DFT results

At the HSE06 level, the (110) surface of Rb2IrO2F4 [C2/m] (20.7 Å film) (remark: doubtful: the cells may be in different spin or electronic states, so their differences needn't come from the stated change) shows a computed band gap of 1.7 eV.